First-principles data

- NbMoRhAl (P4mm): PET-OMat-S (machine-learned potential) E_form -0.34 eV atom⁻¹
- ordered Cd₀.₅Hg₀.₅Se (P4̄m2): r²SCAN E_form -0.49 eV atom⁻¹
- RbTe₂Y (R3̄m): GGA-PBEsol E_form -1.39 eV atom⁻¹
- Nb₂TaW (F4̄3m): SevenNet-l3i5 (machine-learned potential) E_form -0.08 eV atom⁻¹
- AlLaSi (P6̄m2): GGA-PBE E_form -0.67 eV atom⁻¹
- Al₂Ru₃Ti (P4/mmm): MACE-MPA-0 (machine-learned potential) E_form -0.73 eV atom⁻¹
- NSiTi (I4₁md): PW91 (remark: doubtful: it includes the strain energy of another functional's geometry) E_form -0.50 eV atom⁻¹
- B1 zinc oxide: GGA-PBEsol E_form -1.38 eV atom⁻¹; vs experiment: ZnO (hexagonal, P63mc): formation enthalpy = -350.5 kJ/mol (298 K)
- YAuGe (P63mc): r2SCAN+D3(BJ)-ATM+SOC E_form -0.97 eV atom⁻¹
- Heusler ZrCu2Al (Fm-3m): GGA-PBEsol E_form -0.38 eV atom⁻¹
- NbSi₄W (P4/mmm): GGA-PBE E_form -0.41 eV atom⁻¹
- LiCd2P2 (I4/mmm): MACE-MPA-0 (machine-learned potential) E_form -0.08 eV atom⁻¹
- C₂SiTi (P3m1): GGA-PBE E_form -0.14 eV atom⁻¹
- AgCuPt₂ (P4/mmm): rSCAN (remark: doubtful: it includes the strain energy of another functional's geometry) E_form -0.01 eV atom⁻¹
- Cd₃O₄Sr (Pm3̄m): PBE+D3(BJ) E_form -1.50 eV atom⁻¹
- ordered MgS₀.₅Se₀.₅ (P3m1): PET-OMat-S (machine-learned potential) E_form -1.33 eV atom⁻¹
- C₂TaW (P3m1): PET-OMAD-S (machine-learned potential) E_form 0.27 eV atom⁻¹
- C₂VZr (P6̄m2): AM05 E_form -0.29 eV atom⁻¹
- N₄WZr₃ (Pm3̄m): PET-OMat-S (machine-learned potential) E_form -1.30 eV atom⁻¹
- ordered In₀.₂₅Ga₀.₇₅Sb (P4̄m2): GGA-PBEsol E_form -0.09 eV atom⁻¹
- Cd₂Ge₂Sr (I4/mmm): optB88-vdW (remark: doubtful: it includes the strain energy of another functional's geometry) E_form -0.30 eV atom⁻¹
- Al₂Ge₂Sr (P3̄m1): GGA-PBEsol E_form -0.42 eV atom⁻¹
- AlIrTiW (F4̄3m): GGA-PBEsol E_form -0.35 eV atom⁻¹
- Ge₂Si₂VW (P4/mmm): GGA-PBEsol E_form -0.31 eV atom⁻¹